{"formula": "diamond cubic Si", "sg": "Fd3̄m, No. 227", "case": "Te on a lattice site adjacent to B on a lattice site (TeSi–BSi), charge 0, spin 1/2, about Cs symmetry, nucleus: Te with 1 B at 2.40 Å and 3 Si at 2.64 to 2.66 Å, part of the defect, 2.66 Å from the atom with the most spin", "xc": "HSE06", "remark": "the cell is far too small for this state; sensitive to the k-mesh", "spin density integrated over the atom's Voronoi cell [electrons]": 0.015, "s-projected spin magnetization within the atom's PAW sphere [electrons]": 0.038, "p-projected spin magnetization within the atom's PAW sphere [electrons]": -0.018, "d-orbital spin population in the atom's PAW sphere [electrons]": 0.001}